First-principles data

Compound  Symmetry  System  Theory  Remark  Result
Sb2TeS2  Pnma  -  r2SCAN+D4  -  formation energy -0.2 eV per atom
MnFeSi₄  #64  -  r2SCAN  -  largest atomic moment 1.46 μB; lead of parallel spins over the best other order -24 meV per magnetic atom
Na₂LiCa₃Mg₃Sb₂AsTe₃  #157  -  r2SCAN  -  magnetic moment 0.0 μB per atom
LaAlTeO6  P312  temperature: 300  Boltzmann equation in PET-MAD, on a structure that the potential relaxed and DFT didn't  -  share of the lattice thermal conductivity that is tunnelling between modes at 300 K by the Boltzmann equation in a learned potential 2.38 %; share of the heat-carrying phonons' scattering that is by four-phonon collisions at 300 K by the Boltzmann equation in a learned potential 4.0 %; free path beyond which half of the heat is carried at 300 K by the Boltzmann equation in a learned potential 32.1 nm; lattice thermal conductivity along a at 300 K by the Boltzmann equation in a learned potential 8.63 W/(m K); lattice thermal conductivity along b at 300 K by the Boltzmann equation in a learned potential 8.63 W/(m K); lattice thermal conductivity along c at 300 K by the Boltzmann equation in a learned potential 8.00 W/(m K)
Rh₂VO₆  #136  -  r2SCAN  the magnetic order is undecided  magnetic moment 0.1 μB per atom
PbMnGeO5  Pbam  -  r2SCAN+U  -  bulk modulus 156 GPa
SmAcBe2O5  Cc  -  r2SCAN  -  static dielectric constant 25
Be2Si8C9  P-4m2  element: Be  r2SCAN  -  field gradient Vzz at Be -0.429 10²¹ V/m²; asymmetry η of the gradient at Be 0.97; quadrupole coupling of ⁹Be 0.548 MHz; quadrupole resonance frequency of ⁹Be 0.314 MHz